Simulation summary

model 2 of an O vacancy with added 2 H near the a-HfO₂/a-SiO₂ interface (in the amorphous HfO₂, 0.3 Å away from interface 1) was studied in TASK (remark: one site in one model; shallow levels aren't counted; the passivant doesn't stay bonded at the defect; includes a wider rearrangement of the stack; its depth differs with its charge), where its energetically favored charge state with the Fermi level at the top of the valence band of amorphous HfO₂ equals 4 e and its stable charge state at the CBM of amorphous HfO₂ equals 0.00 e. Within HISS, an O vacancy with added F near the interface of amorphous HfO2 on amorphous Al2O3 (1.9 Å into the amorphous HfO2 from interface 1) (remark: one site in one model; shallow levels aren't counted; a nearby site is lower; a lower state of another sort isn't counted) is found to have an energetically favored charge state with the Fermi level at the top of the valence band of amorphous HfO₂ of 1 e and a stable charge state at the CBM of amorphous HfO₂ of -1 e.